DFT results

r²SCAN ΔSCF on r²SCAN+rVV10 geometries gives a surface Zn atom (bonded to H and 3 O; 1.1 Å below the adsorbate-free surface's top heavy atom) beside reacted SiH3(NiPr2) (split into C6H16NSi (on O) and H (on Zn)) on hydroxylated wurtzite ZnO(0001) surface with 5.6 OH per nm² in bridge sites (areal coverage of 0.92 per square nanometer) (remark: its lab check passed, but had no case like this; the slab has an unscreened polarization field; the slab's own field lowers the top's lines by roughly 0.2 eV against the substrate's; other products may be lower) a Zn 2p3/2 CLS relative to the substrate component of -0.01 eV and a ΔBE_initial(Zn 2p3/2) vs. substrate peak of 0.23 eV.